DFT results

At the DFT-r2SCAN level, TaNbRhIr [I-4m2] shows a quadrupole coupling size (Ir) of 16.9 MHz and a highest NQR line (Ir) of 8.47 MHz. According to DFT-r2SCAN, Y2Pt2Au [#127] has a quadrupole coupling size (Au) of 367 MHz and a highest NQR line (Au) of 183 MHz. According to DFT-r2SCAN, CaPd5Au2 [#139] has a quadrupole coupling size (Au) of 299 MHz and a highest NQR line (Au) of 150 MHz. According to DFT-r2SCAN, EuAuCd [#62] has a quadrupole coupling size (Au) of 283 MHz and a highest NQR line (Au) of 154 MHz. At the r2SCAN+rVV10 level, SrAuScTe3 [P21/m] shows a quadrupole coupling size (Au) of 102 MHz and a highest NQR line (Au) of 55.4 MHz. At the DFT-r2SCAN level, Sr8PtAgAu2 [#10] shows a quadrupole coupling size (Au) of 37.0 MHz and a highest NQR line (Au) of 18.7 MHz. At the DFT-r2SCAN level, SrAuScSe3 [C2/m] shows a quadrupole coupling size (Au) of 148 MHz and a highest NQR line (Au) of 75.0 MHz. At the DFT-r2SCAN level, dimanganese nitride [#63] shows a quadrupole coupling size (N) of 0.948 MHz and a highest NQR line (N) of 0.929 MHz. According to DFT-r2SCAN, Sr6NiCu [#163] has a quadrupole coupling size (Cu) of 3.76 MHz and a highest NQR line (Cu) of 1.88 MHz. At the DFT-r2SCAN level, Ba6MgIn2 [#12] shows a quadrupole coupling size (In) of 95.3 MHz and a highest NQR line (In) of 15.6 MHz. According to DFT-r2SCAN, Sc2IrPt3Si4 [#115] has a quadrupole coupling size (Ir) of 169 MHz and a highest NQR line (Ir) of 84.6 MHz. At the DFT-r2SCAN level, LaYNiIr [#38] shows a quadrupole coupling size (Ir) of 277 MHz and a highest NQR line (Ir) of 153 MHz. According to DFT-r2SCAN, Y4NiIr2 [#166] has a quadrupole coupling size (Ir) of 33.8 MHz and a highest NQR line (Ir) of 16.9 MHz. At the DFT-r2SCAN level, VWCoIr [#47] shows a quadrupole coupling size (Ir) of 121 MHz and a highest NQR line (Ir) of 60.6 MHz. According to DFT-r2SCAN, MgAuGa5 [P4/mmm] has a quadrupole coupling size (Au) of 86.3 MHz and a highest NQR line (Au) of 43.2 MHz. At the DFT-r2SCAN level, SrLa2C [P-3m1] shows a quadrupole coupling size (La) of 20.8 MHz, a highest NQR line (La) of 4.46 MHz and a field gradient Vzz (C) of 0.25 ×10²¹ V/m². According to DFT-r2SCAN, Ca4MgAu [#15] has a quadrupole coupling size (Au) of 67.7 MHz and a highest NQR line (Au) of 34.8 MHz.